Calculated properties

crystal	space group	system	functional	result
Ba2Si5N8	Pmn21	electrons	r2SCAN with spin–orbit coupling	Seebeck coefficient S at T = 600 K and doping concentration 1e+18 cm⁻³ -662 μV/K; Seebeck coefficient S at T = 600 K and doping concentration 1e+19 cm⁻³ -463 μV/K; Seebeck coefficient S at T = 600 K and doping concentration 1e+20 cm⁻³ -266 μV/K; Seebeck coefficient S at T = 600 K and doping concentration 1e+21 cm⁻³ -89 μV/K
Ni2PdSb6	P-31m	-	PBEsol with spin–orbit coupling	resistivity ρ at 300 K 22.0 μΩ·cm
Ag2MgSnTe4	I-42m	at 300 K	r2SCAN+rVV10	phononic part of the thermal conductivity for heat flow along the crystallographic a axis 1.1 W/m·K; κ$_L$,b 1.1 W/m·K; lattice thermal conductivity κ$_l$ in the c direction 0.84 W/m·K
KSbP$_2$O$_8$	No. 148	holes	r2SCAN with spin–orbit coupling	largest ratio of power factor to scattering time at room temperature 17 ×10¹⁰ W/(m K² s); largest ratio of power factor to scattering time at 600 K 22 ×10¹⁰ W/(m K² s); largest ratio of power factor to scattering time at 900 K 20 ×10¹⁰ W/(m K² s)